optB88-vdW predicts that WMo2S6 (Cm, No. 8) (-1.5% uniaxial strain parallel to [010]) has an energy difference ΔE with respect to the unstrained lattice of 2.772 meV/atom and an applied uniaxial stress (σ > 0 for tension) of -3.261 GPa. rigid-ion Morse (force field) predicts that GeSi2O6 (C2, No. 5) (+1.5% uniaxial strain parallel to [001]) has an energy difference ΔE with respect to the unstrained lattice of 0.714 meV/atom and an applied uniaxial stress (σ > 0 for tension) of 1.104 GPa. DFT (PBEsol) predicts that Fe3NiSi (P213, No. 198) (+3.6% biaxial strain parallel to (001), zero out-of-plane strain) (remark: doubtful) has an energy difference ΔE with respect to the unstrained lattice of 36.15 meV/atom. PET-OMAD-S+D3(BJ) (machine-learned potential) predicts that SnPtS4 (P-3m1) (+2% biaxial strain in the (0001) plane) (remark: doubtful: it relaxed to a cell whose proportions differ from the given one's by over 8%) has an energy difference ΔE with respect to the unstrained lattice of 6.756 meV/atom and a mean biaxial stress (tension positive) of 3.041 GPa. GFN1-xTB (tight binding) predicts that Mo3SnS5Se3 (P3m1, No. 156) (under uniaxial strain of -3% in the [11-20] direction, other dimensions fixed) (remark: doubtful: it relaxed to a cell whose proportions differ from the given one's by over 8%) has an energy difference ΔE with respect to the unstrained lattice of 8.365 meV/atom and an applied uniaxial stress (σ > 0 for tension) of -5.130 GPa. MACE-MPA-0 (machine-learned potential) predicts that Hf2ZrGeO8 (P2/m, No. 10) ((001)-plane biaxial strain: -0.5%) has an energy difference ΔE with respect to the unstrained lattice of 0.509 meV/atom and a mean biaxial stress (tension positive) of -1.348 GPa. EAM (force field) gives copper (+1.6% uniaxial strain parallel to [110]) an energy difference ΔE with respect to the unstrained lattice of 1.073 meV/atom and an applied uniaxial stress (σ > 0 for tension) of 1.745 GPa. PET-MAD-S 1.6+D3(BJ) (machine-learned potential) gives ZrSnS3Se (P3m1, No. 156) ((0001)-plane biaxial strain: +0.75%) an energy difference ΔE with respect to the unstrained lattice of 1.219 meV/atom and a mean biaxial stress (tension positive) of 1.098 GPa. PBE+D3(BJ) predicts that In3GaSe4 (P3m1) (-1.2% uniaxial strain along [1-100]) has an energy difference ΔE with respect to the unstrained lattice of 0.764 meV/atom and an applied uniaxial stress (σ > 0 for tension) of -0.723 GPa. PET-OMat-S (machine-learned potential) gives SrIn2Ag (P4/mmm, No. 123) (+1.5% uniaxial strain parallel to [100]) an energy difference ΔE with respect to the unstrained lattice of 0.546 meV/atom and an applied uniaxial stress (σ > 0 for tension) of 0.425 GPa. WC predicts that PbSbAsO6 (P312, No. 149) (+2% biaxial strain parallel to (0001), zero out-of-plane strain) has an energy difference ΔE with respect to the unstrained lattice of 11.95 meV/atom and a mean biaxial stress (tension positive) of 6.552 GPa. PET-OMAD-S+D3(BJ) (machine-learned potential) predicts that zinc-blende ZnS (F-43m) (+2% biaxial strain in the (111) plane) has an energy difference ΔE with respect to the unstrained lattice of 7.378 meV/atom and a mean biaxial stress (tension positive) of 3.090 GPa.